Calculated properties

gaseous GeF(dmamp) (name: (1-dimethylamino-2-methyl-2-propoxo)fluorogermanium) was studied in binary-encounter-Bethe (BEB) theory on G0W0 levels//ωB97X-D3(BJ) (remark: not checked against measurements), where its total electron-impact ionization cross section at 10 eV equals 0.200 Å², its total electron-impact ionization cross section at 12 eV equals 0.903 Å², its total electron-impact ionization cross section at 15 eV equals 2.95 Å², its total electron-impact ionization cross section at 20 eV equals 8.25 Å², its total electron-impact ionization cross section at 30 eV equals 16.4 Å² and its total electron-impact ionization cross section at 50 eV equals 23.4 Å².

Within HSE, a defect pair of a vacancy on the O sublattice and a Zr-for-La substitution in hexagonal lanthanum oxide (P-3m1) (charge 0, spin 1/2, on the O site with 4 La at a mean 2.39 Å, about Cs symmetry, nucleus: La with 7 O at 2.36 to 2.69 Å, 5.85 Å from the atom with the most spin) (remark: hardly checked against measurements for such a metal; this charge is never the stable one; the orbital term is left out, and may be large; the isotropic part lacks core polarization) is found to have a principal ¹³⁹La hyperfine value (smallest in size) of 6.94 MHz, a principal ¹³⁹La hyperfine value (middle in size) of 7.44 MHz and a principal ¹³⁹La hyperfine value (largest in size) of 10.9 MHz.

the reaction CH3OH* → CH3O* + H* on Ru(0001) precovered with 5.9 CH3 per nm² (1.02 nm² cell) was studied in harmonic transition-state theory on optB88-vdW//rev-vdW-DF2 (remark: the same calculation in rev-vdW-DF2 missed its lab check on clean surfaces' barriers; any barrier to entering the layer is left out), where its log10 of the reaction probability per collision from the gas (300 °C, if the layer doesn't block it) equals -1.6.

Rh(acac)3 adsorbed on Rh(100) (acac: acetylacetonate) was studied in rev-vdW-DF2, where its shortest bond from adsorbate C to surface Rh equals 2.08 Å, its shortest bond from adsorbate O to surface Rh equals 2.12 Å, its longest C-C bond length within the adsorbate equals 1.52 Å, its longest Rh-O bond length within the adsorbate equals 2.03 Å and its longest C-O bond length within the adsorbate equals 1.39 Å.

An O atom (bonded to 1 Ga and 3 Zn at 1.91 to 2.02 Å) in a-GaZnO (Ga:Zn = 1:1) (quenched, defect-free, sample ID 8) was studied in LAK on r²SCAN geometries (remark: such values missed their lab check; a learned potential made the glass), where its quadrupole coupling C_Q of ¹⁷O equals -2.34 MHz.

Within PBEsol ΔSCF on r²SCAN+rVV10 geometries, a C atom (bonded to O, and to Ga of the surface) of intact adsorbed CO on clean In0.5Ga0.5As(110) slab (areal coverage of 0.69 per square nanometer) (remark: its lab check passed, but had no case like this; the alloy is an ordered stand-in; less sure, as electrons probably drifted into a level that the hole pulls down) is found to have a core-level C 1s binding energy (from the vacuum level of the adsorbate-free surface, calibrated to one measured line) of 291.92 eV.

the gas-phase abstraction Ir(acac)3 + CH3 → Ir(CH3C(O)CHC(CH2)O)(acac)2 + CH4 (acac: acetylacetonate) was studied in r²SCAN-D4//ωB97X-D3(BJ) (remark: the same calculation in ωB97M-V missed its lab check on transition metals' reaction enthalpies), where its reaction enthalpy at 298 K equals -53.3 kJ/mol.

Within rev-vdW-DF2, the reaction Ru(CH3CH(CH2)CH3)Cl3* → Ru(CH3C(CH2)CH3)Cl3* + H* on Al/Ru-terminated RuAl(110) (remark: this method puts whole depositions too far uphill) is found to have a reaction energy (each species adsorbed separately) of -0.17 eV.